Simulation summary

Crystal; System; Functional; Remark; Minimum energy thermochemically required for the reaction at 0 K [eV]
the gas-phase dissociative ionization e⁻ + Y(NH2)(NEtMe)2 → Y(NEtMe)2 + NH2⁺ + 2 e⁻; -; ωB97M-V//ωB97X-D3(BJ); not checked against measurements; 15.36
gas-phase dissociative ionization e⁻ + Hf(NHtBu)(OMe)3 → Hf(OMe)3 + NHtBu⁺ (rearranged) + 2 e⁻; -; r2SCAN-D4//ωB97X-D3(BJ); not checked against measurements; 9.10
gas-phase dissociative ionization e⁻ + Pt(MeCp)HMe2 → PtHMe2⁺ + MeCp + 2 e⁻; -; ωB97M-V//ωB97X-D3(BJ); not checked against measurements; 10.30
gas-phase dissociative ionization e⁻ + MnCp(CO)(CNMe) → Mn(CO)(CNMe)⁺ + Cp + 2 e⁻; CNMe: methyl isocyanide; PBE0-D3(BJ)//ωB97X-D3(BJ); "not checked against measurements; a ground state's spin is unsure"; 8.80
gas-phase dissociative ionization e⁻ + Hf(SiH3)(NMe2)3 → Hf(SiH3)(NMe2)2 + NMe2⁺ (rearranged) + 2 e⁻; -; B2GP-PLYP-D3(BJ)//ωB97X-D3(BJ); not checked against measurements; 10.25
gas-phase dissociative electron attachment e⁻ + Zr(NH2)3(NMe2) → Zr(NH2)3 + NMe2⁻; -; CCSD(T)//ωB97X-D3(BJ); not checked against measurements; 3.31
the gas-phase dissociative electron attachment e⁻ + SiMe3(hfac) → SiMe2(hfac) + CH3⁻; hfac: hexafluoroacetylacetonato; PBE0-D3(BJ)//ωB97X-D3(BJ); not checked against measurements; 1.44
gas-phase dissociative electron attachment e⁻ + MnEt(CO)5 → MnEt(CO)4⁻ (rearranged) + CO; -; B2GP-PLYP-D3(BJ)//ωB97X-D3(BJ); not checked against measurements; -0.90
gas-phase dissociative electron attachment e⁻ + Ti(NHtBu)(OMe)3 → Ti(NHtBu)(OMe)2 + OCH3⁻; -; ωB97M-V//ωB97X-D3(BJ); not checked against measurements; 2.45
gas-phase dissociative ionization e⁻ + BH(iPr)2 → BH(iPr)⁺ (rearranged) + iPr + 2 e⁻; -; PBE0-D3(BJ)//ωB97X-D3(BJ); not checked against measurements; 10.59
the gas-phase dissociative ionization e⁻ + MnEt(CO)5 → Mn(CO)5⁺ + C2H5 + 2 e⁻; -; PBE0-D3(BJ)//ωB97X-D3(BJ); not checked against measurements; 9.18
gas-phase dissociative ionization e⁻ + MnCp(CO)2(PH3) → MnCp(CO)(PH3) + CO⁺ + 2 e⁻; -; r2SCAN-D4//ωB97X-D3(BJ); "not checked against measurements; the double hybrid and the other functionals disagree; a ground state's spin is unsure"; 16.21